First-principles data

Si vacancy with 4 added H atoms near the Si$_3$N$_4$/Si(001) interface, d$_{int}$ = 1.2 Å (in Si, from interface #1) by HSE06 (remark: one site in one model) → net spin moment, q = 0 0.00 μ_B
α-cristobalite SiO2(101) with 4.9 OCH3 per nm², surface O atom (bonded to H and Si; donating an H bond to N; 0.8 Å below the adsorbate-free surface's top heavy atom) beside reacted aniline (split into C7H9N (with CH3 from the slab, with no bond to the surface) and H (on O)), coverage 0.61 per nm² by r²SCAN on r²SCAN+rVV10 geometries (remark: other products may be lower) → atoms-in-molecules (AIM) charge on O in the ground state -1.52 e, atoms-in-molecules (AIM) charge on O with the core vacancy present and its charge counted -0.87 e
NH-decorated O vacancy near the interface of orthorhombic HfO$_2$(100) on an amorphous SiO$_2$ layer, depth into orthorhombic HfO$_2$ from interface 1: 0.7 Å by r2SCAN (remark: one site in one model; not checked against measurements) → E$_b$ (positive if bound) relative to an isolated NH radical at fixed charge +1 3.98 eV, E$_b$ (positive if bound) relative to an isolated NH radical at fixed charge 0 6.81 eV, binding energy (positive if bound) relative to a free NH radical (Fermi level at the CBM of orthorhombic HfO2) 6.81 eV
amorphous In-Ga oxide (In:Ga = 1:1), Ga atom (bonded to 5 O; to 4 O without the defect; 3.61 Å from the defect) at interstitial H (charge -1; as H on metal; nearest metals Ga at 1.5 Å, Ga at 1.7 Å, Ga at 2.9 Å, In at 3.0 Å and In at 3.3 Å) by r2SCAN (remark: such values missed their lab check; a learned potential made the glass; usually not the lowest form at this charge; the sign means little, as η is near 1) → ⁷¹Ga C_Q -14.3 MHz, EFG asymmetry parameter η 0.90
fluorinated monoclinic HfO2(-111), with 18.3 F per nm², Co atom (bonded to 5 C and Co; one of 2 alike) of intact adsorbed dicobalt hexacarbonyl tert-butylacetylene, coverage 0.76 per nm² by r²SCAN on r²SCAN+rVV10 geometries (remark: the surface is metastable, as it has a lower form; a bond of the surface opens) → atoms-in-molecules (AIM) charge on Co in the ground state 0.56 e, peak-to-peak variation of the initial-state cobalt 2p3/2 shift among like atoms 0.09 eV
diamond cubic Si, substitutional Ir atom (Ir$_{Si}$), q = +1 by HSE06 (partly with r²SCAN force constants) + T-matrix (remark: not checked against measurements; from a small supercell, whose images affect the defect strongly) → frequency of the lowest phonon-scattering resonance, sharp or broad, determined from scattering phase shifts 2.3 THz
O vacancy with added H near the HfO$_2$/Si(001) interface, d = 6.5 Å from interface 1 (upper Si(001)/a-HfO$_2$ interface) into amorphous HfO$_2$ by HSE06 (remark: one site in one model; a lower structure may be missing; not checked against measurements) → E$_B$ for H relative to H_i 6.9 Å into a-HfO$_2$ (E$_F$ at Si VBM, E$_B$ > 0 bound) -0.20 eV, binding energy of H relative to an interstitial H 6.9 Å into the amorphous HfO$_2$, E$_F$ at midgap of Si (positive = bound) 0.93 eV
a 2-atom Rh cluster on TiN(111), with a full layer of F in the places of the next N, lowest form found, including any reaction with the surface by RPBE (remark: the same calculation in r2SCAN+rVV10 missed its lab check; it reacts with the surface, and a lower structure may well be missing; an idealized termination) → binding energy per atom relative to isolated adatoms (positive = bound) -0.08 eV
reaction OC(O)CHC(O)O* + O* → OC(O)CC(O)O* + OH* on the Pt(111) surface by optB88-vdW//rev-vdW-DF2 (remark: the same calculation in rev-vdW-DF2 missed its lab check) → reaction barrier referenced to the separately adsorbed reactants 1.58 eV
zero-bias junction of FE Hf$_{0.5}$Zr$_{0.5}$O$_2$(001) (Pca2_1) with Ti-terminated TiN(111) on both sides, 8 cation planes thick, ordered alloy, rock-salt TiN strained to fit the film, abrupt single-domain model, polarization counted from cubic fluorite, polarized from bottom to top, with one added O atom between cation planes 3 and 4 from the bottom, one per 79 Å², neutral cell by PBEsol on r²SCAN+rVV10 geometries (remark: not checked against measurements; the film became distorted at an interface) → ΔE$_f$(added O), O$_2$ reference at 0 K, uncorrected -2.77 eV
clean rutile SnO$_2$(110), ordered monolayer of the carboxylic acid C12H25NO2 (R-COOH → RCOO* + H*, R = 11-aminoundecyl, H* on a surface anion), molecular coverage 4.66 nm⁻², 2 per periodic cell by rev-vdW-DF2 (remark: this kind of calculation missed its lab check; sensitive to the slab's thickness; such changes were mostly too negative; not every molecule is bonded to the surface; protons moved, so the layer isn't quite the equation's product) → work function shift ΔΦ on coating (vacuum-level step, excluding band bending) -3.23 eV
Hf at the Σ5 (210)/[001] symmetric tilt GB in body-centred cubic Mo, Γ = 1/0.89 atoms/nm² by r2SCAN (remark: only its sign was checked against measurements) → effect of solute on work of separation, per solute atom, Rice-Wang (positive = cohesion-enhancing, negative = embrittling), ground-state solute site on either fracture surface -0.26 eV, work of separation with solute minus that without, per area (solute at the most stable site of either fracture surface) -0.05 J m-2
layered hexagonal (held flat) AlN with Zn on 16.7% of the cation sites and Zr on 16.7% of the cation sites, clamped to the wurtzite phase's (0001) plane at 0% biaxial strain, one quasi-random Al32Zn8Zr8N48 cell by HSE06 on r²SCAN+rVV10 geometries (remark: not checked against measurements) → ΔE vs. wurtzite film 310.2 meV per formula unit
amorphous In-Zn oxide (In:Zn = 5:1), O atom (bonded to 2 In and 1 Zn at 1.98 to 2.15 Å), defect-free, quenched sample 3 by r²SCAN with semicore states (remark: such values missed their lab check; a learned potential made the glass) → ¹⁷O NMR quadrupolar coupling parameter C_Q 2.76 MHz
acetic acid adsorbed on bare rutile GeO2(110), coverage 0.93 per nm², intact by r²SCAN+rVV10 (remark: at best metastable, as a reacted form is lower in r2SCAN+rVV10) → surface distortion energy 0.49 eV, adsorbate contribution to the deformation energy 0.24 eV, interaction energy of the deformed adsorbate and surface -2.34 eV, E$_c$^nl contribution to E$_{ads}$ -0.34 eV
Ge(100)-(2×1), with one H on each dimer atom, recoil ejection of H from the surface, kick 25° from the outward normal at a random open azimuth to the H atom, which has 1 H-Ge bond to the surface and is outermost, 1.28 nm² cell at 0 K by RPBE on r²SCAN geometries (remark: the same calculation in r2SCAN missed its lab check on differences between elements' cohesive energies) → frozen-geometry removal energy E$_{rem}$ of neutral H 2.95 eV
α-Al$_2$O$_3$, Y–Mg defect pair (Y$_{Al}$–Mg$_{Al}$), most stable configuration of each charge state by DD-r²SCAN (remark: not checked against measurements) → relaxation volume (charge state -1, electron reservoir at the VBM) 18.0 Å^3, relaxation volume for q = -1, E$_F$ at the CBM 9.9 Å^3, gradient of formation energy against tensile biaxial strain, (001) plane, charge -1, p-type limit (E$_F$ at VBM) -659 meV/%, minimum ∂E$_{form}$/∂ε over orientations, uniaxial tension along [100] with lateral relaxation, charge state -1, Fermi level at E$_v$ -249 meV/%, max. dE_f/dε over orientations (uniaxial stress ∥ [100], tensile ε > 0, q = -1, E$_F$ = E$_{VBM}$) -217 meV/%
Ta_2 cluster on monolayer MoSe$_2$, best structure from the search, no reaction with the substrate by rev-vdW-DF2 (remark: the same calculation in r2SCAN+rVV10 missed its lab check; rests on an intact structure that is metastable against reacting with the surface; the flat form isn't level) → binding energy per atom relative to isolated adatoms (positive = bound) 1.32 eV, detachment energy of one atom to an isolated adatom 2.64 eV, formation energy per atom with respect to bulk metal 4.60 eV, per-atom atomization energy of the supported cluster, to free atoms and the bare surface 3.65 eV
AlI$_3$(ad) → AlI$_2$(ad) + I(ad) on Al/Sc-terminated Al$_3$Sc(111) precovered with 8.6 × 10¹⁴ Cl atoms/cm², supercell area of 1.16 nm² by rev-vdW-DF2 (remark: this method missed its lab check on clean surfaces' barriers; the saddle has no imaginary mode on a rigid slab; any barrier to entering the layer is left out) → apparent activation barrier, referenced to the gas-phase reactant 0.19 eV
HfZrO4 (Pc), Al on Zr's site next to W on Hf's site, polar orthorhombic phase, Hf and Zr in alternate (001) planes, charge 0, spin 1/2, about C1 symmetry, nucleus: Zr with 7 O at 2.03 to 2.31 Å, 3.45 Å from the atom with the most spin by DD-PBE0 on HSE06 geometries (remark: not checked against measurements) → ⁹¹Zr quadrupole coupling constant C$_Q$ 20.0 MHz
tetragonal P4mm PbTiO$_3$(001) ferroelectric capacitor with Ag(001) electrodes under short-circuit boundary conditions, t$_{FE}$ = 16 cation layers, TiO$_2$ bottom termination, PbO top termination, fcc Ag strained to the FE lattice, sharp interfaces, single domain, P↑ (spontaneously flipped from P↓) by LDA on r²SCAN+rVV10 geometries (remark: the same calculation in HSE06 missed its lab check; the electrode is strained by up to 5.0%; sensitive to the k-mesh; a band edge is near the Fermi level in r2SCAN+rVV10, so carriers may spill into the film) → electron SBH at the interface on the tail side of the polarization vector 0.85 eV, n-type Schottky barrier with polarisation pointing towards the interface 0.03 eV, hole SBH at the interface on the tail side of the polarization vector 0.74 eV, hole Schottky barrier height with polarization pointing toward the interface 1.56 eV
gas-phase dissociative ionization e⁻ + TiF3(NMe2) → TiF2(NMe2)⁺ + F + 2 e⁻ by CCSD(T)//ωB97X-D3(BJ) (remark: not checked against measurements; some of this molecule's thresholds have a large triples correction) → 0 K thermochemical limit for the reaction 13.35 eV
C-type Sc$_2$O$_3$, N on the O site (N$_{O}$), total magnetization (μB): 1 for q = +2, 0 for q = +1 by HISS (remark: this method missed its lab check) → ε(2+/+) − E$_v$ 2.46 eV, E$_c$ − ε(2+/+) 4.19 eV
As diffusion in bulk Rh by PBEsol (remark: the same calculation in r2SCAN missed its lab check) → activation energy of diffusion, E$_a$, with any defect formation energy included 3.12 eV